Calculated properties

With SCAN+rVV10, we obtain for a vanadium-on-Cd substitution in stannite-type copper cadmium tin sulphide (1 in every 4 substituted) (remark: doubtful: it includes the strain energy of another functional's geometry) a substitution energy of 0.36 eV.

With rev-vdW-DF2, we obtain for a Ge-on-Si substitution in Re4 Si2 Y1 (space group P42/mnm, #136) (1 in every 8 substituted) (remark: doubtful: it includes the strain energy of another functional's geometry) a substitution energy of 0.94 eV.